HSE06 on r2SCAN geometries predicts that an O atom (bonded to 2 In and 2 Zn; 3.81 Å from the defect) at interstitial H (charge +1; as a hydroxyl; nearest metals Zn at 2.2 Å, In at 2.5 Å, In at 2.6 Å, Ga at 2.6 Å and In at 2.7 Å) in amorphous InGaZnO4 (remark: such values missed their lab check; a learned potential made the glass) has an oxygen-17 quadrupolar coupling C_Q of -3.32 MHz.

dielectric-dependent range-separated hybrid r2SCAN gives Fe_W–H_ad complex in free-standing monolayer 2H-WSe2 (remark: the same atoms are lower as another defect; a charge is only barely stable; such values missed their lab check) a trap level Et − Ev (-/2-) of 2.50 eV, a trap depth Ec − Et (-/2-) of 0.08 eV and a defect level ε(-1/-2) with respect to the vacuum level of -3.27 eV.

B2GP-PLYP-D3(BJ)//ωB97X-D3(BJ) gives the gas-phase ion-pair formation e⁻ + SrH → Sr⁺ + H⁻ + e⁻ (remark: not checked against measurements) a 0 K thermochemical threshold energy of 6.73 eV.

RPBE predicts that the vacancy-mediated jump of one Pd solute atom into an adjacent vacant Rh site in Rh (#225) (migration path of 2.69 Å, initial-to-final site vector (0, 0.5, 0.5) in crystal coordinates) (remark: not checked against measurements) has a forward hop barrier of 1.24 eV.

RPBE on rescaled PBEsol geometries predicts that atomic N_ads on the (0001) face of Ru (#194) (stepped (01-19), unreconstructed, step type: A (close-packed, square microfacet), step sequence: alternating A/B, avg. terrace width: 10.5 Å, N line density: 1 per 8.1 Å of step) (remark: not checked against measurements; the binding is too near zero to tell its sign) has an energy gain on moving from the preferred terrace site to the preferred step site (positive if more stable at the step) of 0.05 eV, a ΔE_step per unit step length (N, terrace → step) of -6 meV/Å, a log₁₀(θ_step/θ_terrace) for the most favorable step and terrace sites in the dilute Boltzmann limit at 25 °C of 0.8, a log₁₀(θ_step/θ_terrace) for the most favorable step and terrace sites in the dilute Boltzmann limit at 200 °C of 0.5 and a log₁₀(θ_step/θ_terrace) for the most favorable step and terrace sites in the dilute Boltzmann limit at 400 °C of 0.3.

RPBE predicts that HfO2 (#14) (baddeleyite lattice, a < b < c, β = 100°, stretched along [100], other σij = 0) has a true stress σ at a tensile strain of 1% of 2.39 GPa, a true stress σ at a tensile strain of 2.5% of 6.01 GPa, a true stress σ at a tensile strain of 5% of 11.9 GPa, a true stress σ at a tensile strain of 6.2% of 14.6 GPa, a true stress σ at a tensile strain of 7.5% of 17.2 GPa and a true stress σ at a tensile strain of 8.1% of 18.2 GPa.

r2SCAN+rVV10 gives antipolar ZrO2 (orthorhombic, Pbca, No. 61) with cation-site occupancies of 12.5% Al and 6.25% Ge and a compensating O-site vacancy fraction of 3.12% (relaxed lattice parameters and positions (zero stress), one Zr26Al4Ge2O62 SQS, no configurational averaging) an O effective coordination number of 3.0 and an average length of bonds to O of 2.066 Å.

r2SCAN with semicore states predicts that an O atom (bonded to 2 In and 2 Zn at 1.97 to 2.21 Å) in a-InGaZnO (In:Ga:Zn = 4:1:1) (no defects, quench #4) (remark: such values missed their lab check; a learned potential made the glass) has an oxygen-17 quadrupolar coupling C_Q of 1.98 MHz.

r2SCAN-D4//ωB97X-D3(BJ) predicts that the polar dissociation of an isolated Fe(CO)3(N2) molecule to Fe(CO)3⁻ and N2⁺ by electron impact (remark: not checked against measurements; a ground state's spin is unsure) has a 0 K thermochemical threshold energy of 14.51 eV.

DFT-HSE06 gives P on Si's site in HfSiO4 (I41/amd) (net spin 1 μB at charge -2 and 0 μB at charge -3) (remark: one charge is never the lowest (negative U); it has rearranged away from the named sites; one vibration describes it poorly; such barriers missed their lab check, and real ones can be far lower) a classical electron capture barrier at charge -2 from the configuration coordinate diagram of 0.26 eV, an Eb (Marcus), electron capture, q = -2 of 0.05 eV and a Marcus barrier for hole capture in charge state -3 of 1.65 eV.

DFT-r2SCAN predicts that a Zn atom (bonded to 4 O; 3.82 Å from the defect) at an O vacancy (charge +2; the missing O was bonded to 1 In, 1 Ga and 1 Zn; nearest metals Zn at 2.4 Å, In at 2.9 Å, Ga at 3.2 Å, Ga at 3.3 Å and Ga at 3.4 Å) in a-InGaZnO (In:Ga:Zn = 1:3:2) (remark: such values missed their lab check; a learned potential made the glass) has a C_Q(⁶⁷Zn) of 25.0 MHz and an asymmetry ηQ of the quadrupole coupling tensor of 0.79.

r2SCAN with semicore states predicts that a Ga atom (bonded to 4 O at 1.83 to 1.90 Å) (the lower in coupling of 2 such) in a-InGaZnO (In:Ga:Zn = 1:1:2) (no defects, quench #5) (remark: such values missed their lab check; a learned potential made the glass) has a NQCC C_Q for Ga-71 of -15.0 MHz.

PBE0-D3(BJ)//ωB97X-D3(BJ) predicts that the reaction NiO(OH)(g) → NiO(g) + OH(g) (remark: not checked against measurements) has a 0 K bond dissociation energy of 3.50 eV.

DFT-PBEsol gives the Ir(111)/Si-terminated 3C-SiC(111) coincidence interface containing Co (A = 0.77 nm² per solute, coincidence lattice of 4:3 surface meshes, azimuthal rotation 30°, SiC strained by 1.9% and 1.9%) (remark: the same calculation in r2SCAN missed its lab check; an idealized interface, with no sites tried inside the SiC; the conductor would break within itself first) a change in Griffith work of interfacial separation per solute atom (Rice-Wang, negative if embrittling), solute on the iridium fracture surface of -0.06 eV.

DFT-r2SCAN predicts that V_O defect in the interface region of a-Al2O3 on a-In3GaZn2O8 (layer: amorphous In3GaZn2O8, distance from interface 1: 6.8 Å, bonded atoms: 1 Ga + 1 In + 2 Zn) (remark: one site in one model; includes a wider rearrangement of the stack; not converged with the cell's size; an unsure charge correction; a lower structure may be missing; the same calculation in HSE06 missed its lab check) has a disproportionation energy U_eff for 2 D^q → D^(q+1) + D^(q−1), q = +1 of 0.02 eV.

rev-vdW-DF2//r2SCAN+rVV10 predicts that MoO2Cl2 adsorbed on Si(100)-(2×1) surface with one OH and one H per dimer and all OH groups aligned on one side of the row (in-plane cell area 1.18 nm²) (remark: not checked against measurements) has an energy of molecular adsorption, with negative values meaning bound of -0.83 eV.